Computed values

B4 Ni3 O10 Zn1 (P1, #1) by r²SCAN+U → calculated band gap 4.08 eV